Computed values

We ran HSE06+SOC on the InAs–In₀.₅Al₀.₅As₀.₅Sb₀.₅ heterointerface (substrate: In₀.₆₂₅Al₀.₃₇₅As(001)) and found that its CBO (In₀.₅Al₀.₅As₀.₅Sb₀.₅ − InAs) is 0.937 eV, its VBO (InAs − In₀.₅Al₀.₅As₀.₅Sb₀.₅) is -0.185 eV, its calculated bandgap of InAs is 0.319 eV and its calculated bandgap of In₀.₅Al₀.₅As₀.₅Sb₀.₅ is 1.07 eV.
We ran r²SCAN+rVV10 on orthorhombic Zn₂SnO₄(101) [spinel (111)] with a rhombohedral MoS₂(0001) overlayer and found that its work of interfacial separation is 0.695 J/m², its shortest interatomic distance across the interface is 2.45 Å and its interface dipole is -0.346 eV.
When orthorhombic Zn₂PN₃(100) on a tetragonal SnO₂(100) substrate is calculated with r²SCAN+rVV10 with HSE06 band edges, the VBO (Zn₂PN₃ − SnO₂) is 2.48 eV and the CBO (Zn₂PN₃ − SnO₂) is 3.84 eV.
We ran a dielectric-dependent hybrid+SOC on the BaTi₀.₂₅Sn₀.₇₅O₃–KNbO₃ heterointerface (substrate: KNbO₃(001)) and found that its VBO (BaTi0.25Sn0.75O3 − KNbO3) is -0.495 eV, its calculated bandgap of BaTi0.25Sn0.75O3 is 4.71 eV and its calculated bandgap of KNbO₃ is 2.89 eV.